Calculated properties

Compound	Space group	Method	Result
ZrFeCo2	R-3m, no. 166	DFT-r2SCAN	elastic constant (C11) 225 GPa; elastic constant (C12) 120 GPa; elastic constant (C13) 101 GPa; elastic constant (C33) 297 GPa; elastic constant (C44) 61.5 GPa; elastic constant (C14) 10.7 GPa
Tl2TiI2Br4	I4/mmm, no. 139	DFT-HSE06	calculated band gap 1.92 eV
CsTl2TaO4	Imm2, no. 44	r2SCAN with spin–orbit coupling	valence spin splitting 4 meV; valence spin splitting coefficient α 0.17 eV Å; conduction spin splitting 0.00 meV; conduction spin splitting coefficient α 0.11 eV Å
Na2CaPbCl6	R3, no. 146	r2SCAN shifted to the HSE06 gap with spin–orbit coupling	onset of direct absorption at 1 per μm 4.59 eV; calculated onset above band gap 0.00 eV; onset of direct absorption at 10 per μm 4.60 eV; direct absorption at 589 nm 0.00 per μm; efficiency of an ideal solar cell 0.5 μm thick by direct absorption 0.0 %